{"formula": "amorphous form of InGaZnO4", "case": "O atom (bonded to 2 In and 2 Zn; 2.77 Å from the defect) at interstitial H (charge -1; as H on metal; nearest metals In at 1.8 Å, In at 2.0 Å, Ga at 2.7 Å, Zn at 2.7 Å and Zn at 3.0 Å)", "xc": "r2SCAN", "remark": "not checked against measurements; a learned potential made the glass; usually not the lowest form at this charge; includes a lasting rearrangement of the glass; without the cell's charged background, about 0.2 eV higher per unit of positive charge; with the core hole its sign may differ", "initial-state O 1s binding energy relative to the average for oxygen in the defect-free film [eV]": -0.26, "initial-state O 1s core-level binding energy shift relative to the same atom in the defect-free structure [eV]": 0.04}